Calculated properties

Calculations on a neutral As interstitial in NaBeAs (space group P63/mmc) (54-atom cell) with DFT (r2SCAN) yield a maximum change in position of a host atom of 1.177 Å. With DFT (PBEsol), we obtain for LiNbO2 (space group R3m) a calculated widest band gap in the vicinity of the Fermi level of 1.678 eV and a calculated electronic gap between occupied and empty levels of 1.678 eV. With BLYP, we obtain for Hf replacing Y (6-fold site) in MgY2O4 (space group Imma, #74) (1 in 8) (remark: doubtful) a total spin moment per cell of 0.222 Bohr magnetons and a maximum spin magnetic moment on a single atom of 0.060 Bohr magnetons. With hybrid DFT (HSE06), we obtain for a neutral Sc-on-In antisite in Sc4Pd2AgIn (space group R-3m, #166) (32-atom cell) (remark: doubtful: the average over energy may be far from the value at the Fermi level itself, and can even change the other way) a near-Fermi-level density of states (DOS, window half-width ≈ 0.4 eV) of 0.527 states/eV per atom. With hybrid DFT (HSE06), we obtain for a (010)-oriented surface of alpha-Rb2Te (8.2 Å film) a surface energy of 0.22 J m⁻². Calculations on Co3Al4 (space group R-3m, #166) with EAM (force field) yield a c44 of 66.22 GPa, a Poisson's ratio (Voigt–Reuss–Hill average) of 0.287, a polycrystalline longitudinal sound velocity of 6.659 km s⁻¹, a polycrystalline transverse sound velocity of 3.640 km s⁻¹ and a Debye temperature from elastic wave velocities of 516.1 K. With DFT (LDA), we obtain for Nb2Ru (space group P-3m1, #164) a calculated band gap of 0.00 eV. With DFT (r2SCAN), we obtain for a neutral Ta vacancy (next to 4 S and 2 Se) in Ta3MoS6Se2 (space group Imm2) (24-atom cell, from the pure elements) (remark: doubtful: it includes the strain energy of another functional's geometry) a formation energy of 6.24 eV.